Simulation summary

Crystal	Space group	Case	experiment	Theory	Remark	Result
manganese silicon nitride	I-42d, no. 122	-	MnSiN2 (β-NaFeO2 type, Pna21): density 4.22 g/cm³ (directly measured, not X-ray)	r2SCAN meta-GGA	-	density 4.36 g/cm³; energy above competing phases -56 meV/atom; cohesive energy 5.41 eV/atom
Mg8GeSb	P4mm, no. 99	(100) slab	-	r²SCAN+rVV10	-	surface energy 0.83 J/m²
MgHfAlB6	P6mm, no. 183	-	-	r2SCAN meta-GGA	-	phonon-limited resistivity at 300 K along the best direction in r2SCAN 5.27 μΩ cm; ratio of the highest to the lowest resistivity by direction in r2SCAN 1.95; phonon-limited resistivity at 77 K by Ziman's formula in r2SCAN 0.30 μΩ cm; rise of the phonon-limited resistivity with temperature at 300 K 0.580 % per K; Drude lifetime of the electrons at 300 K in r2SCAN 41.4 fs; plasma energy in r2SCAN 4.33 eV
Bi2MgO4	P42/mbc, no. 135	-	-	Meep, on r²SCAN+rVV10 with the gap of HSE06	-	wire-grid extinction ratio at 193 nm 37.2 dB; wire-grid transmittance at 193 nm 27 %
galaxite (manganese(II) aluminate)	-	temperature: 300	-	Boltzmann equation in PET-OMat, on a structure that the potential relaxed and DFT didn't	-	mean width of the phonons, as a share of their frequency, at 300 K by the Boltzmann equation in a learned potential 1.55 %; share of the lattice thermal conductivity that is tunnelling between modes at 300 K by the Boltzmann equation in a learned potential 7.05 %; share of the heat-carrying phonons' scattering that is by four-phonon collisions at 300 K by the Boltzmann equation in a learned potential 3.2 %; free path beyond which half of the heat is carried at 300 K by the Boltzmann equation in a learned potential 34.2 nm
(ClF2)(PF6)	Pcca, no. 54	-	-	the Bethe-Salpeter equation for an X-ray absorption spectrum (on r²SCAN's bands)	-	cross-section at the first peak of the Cl K edge by the Bethe-Salpeter equation 1.17 Mb
La3BeTiS7	P63, no. 173	-	-	r²SCANh	-	volume 22.4 Å³ per atom
Ce2CdN2Se2	P42/nmc, no. 137	-	-	strained cells' stresses (r²SCAN)	-	longitudinal modulus, as AMSET was given it 125 GPa
Cs3AsTe3	P213	(221) surface	-	r²SCAN+rVV10	perhaps lowered by a distortion	surface energy 0.25 J/m²
Mg2AgAl	Fm-3m, no. 225	-	-	r2SCAN meta-GGA	-	energy of formation -0.04 eV per atom
LuYMgS4	Imma, no. 74	-	-	r2SCAN meta-GGA	-	volume 24.1 Å³ per atom
orthorhombic indium(III) tungstate	-	-	-	HSE06 hybrid DFT	-	calculated least direct gap 6.17 eV